DFT results

Calculations on the reaction O-AlCl2* + H2O → O-AlCl(OH)* + HCl (co-reactant's ligand exchange; following O-H* + AlCl3 → O-AlCl2* + HCl; the grafted Al is bonded to one O and one OH of the surface) on amorphous InGaZnO4 with 6.9 OH/nm² (lateral cell area of 1.16 nm²) with ωB97M-V//r²SCAN+rVV10 (remark: r2SCAN+rVV10 missed its lab check on barriers; a higher saddle may lie on the way; one patch of a glass that a learned potential made; the barrier may be largely the molecule's release from another site) yield a transition-state energy relative to the adsorbed state of 0.96 eV, a relative energy of the transition state (zero = separated reactants) of 0.02 eV, a reverse activation barrier measured from the adsorbed final state of 0.05 eV and an Ea,overall incl. desorption (largest energy increase from any state to a later one) of 1.33 eV. With r²SCAN+rVV10, we obtain for the reaction MoCl5 → MoCl4* + Cl* at a full inhibitor layer of butanal (bound by butanal → C4H7O* + ½ H2; 5.6 per nm²), less one molecule per cell, on bare TiN(100) surface (slab cell with a surface area of 1.78 nm²) (remark: not checked against measurements; from a constrained structure, not a true saddle; its electronic state is in doubt; the adsorbed precursor is ionized, so this holds only at about one per cell) a ΔE‡ (from the adsorbed state) of 0.36 eV.